First-principles data

V_As near the Al2O3/As-terminated In0.5Ga0.5As(001) interface, 6.8 Å into the In0.5Ga0.5As from interface 1, the upper As-terminated (001) face of In0.5Ga0.5As against Al2O3, site bonded to 2 Ga + 2 In
functional: HSE06 hybrid DFT
remark: one site in one model; one charge is only metastable; includes a wider rearrangement of the stack; this method missed its lab check; includes rebonding
vertical charge transition level above the In0.5Ga0.5As VBM (charge -2 → -1): 0.46 eV
lattice relaxation energy following the vertical -2 → -1 transition: 0.64 eV
ΔQ (-1/-2): 20.8 amu^½ Å